First-principles data

Compound  Space group  System  Functional  Remark  Result
Ge1 O8 Zr3  I-42m  [001]–[110] shear strain: +3.6%  PET-OMat-S (machine-learned potential)  -  strain energy per atom 1.259 meV per atom; shearing stress 0.972 GPa
B1 Fe6 Si2  P-62m  under biaxial strain of +3% in the (0001) plane  PET-OMat-S (machine-learned potential)  -  strain energy per atom 18.71 meV per atom; average in-plane stress (tensile positive) 8.988 GPa
SmCo2P2  I4/mmm  +1.6% uniaxial strain along [001]  SevenNet-0 (machine-learned potential)  -  strain energy per atom 0.830 meV per atom; uniaxial stress (tension positive) 1.062 GPa
Br4 I1 In5  C2/m  [001]–[010] shear strain: +2.4%  SevenNet-l3i5 (machine-learned potential)  -  strain energy per atom 0.505 meV per atom; shearing stress 0.170 GPa
S1 Sn5 Te4  R-3m  under biaxial strain of +2% in the (10-10) plane  GAM  -  strain energy per atom -3.106 meV per atom; average in-plane stress (tensile positive) 0.775 GPa
Mo3 S6 Se2 W1  Imm2  [001]–[100] shear strain: +5.4%  SevenNet-0+D3(BJ) (machine-learned potential)  -  strain energy per atom 7.229 meV per atom; shearing stress 2.418 GPa
beta-tungsten disilicide  -  [0001] axis strained uniaxially by +1%  vdW-DF3-opt1  -  strain energy per atom 1.255 meV per atom; uniaxial stress (tension positive) 3.150 GPa
sodium antimony disulfide (NaSbS2)  C2/m  under biaxial strain of +3% in the (001) plane, other dimensions fixed  r²SCAN  doubtful  strain energy per atom 10.74 meV per atom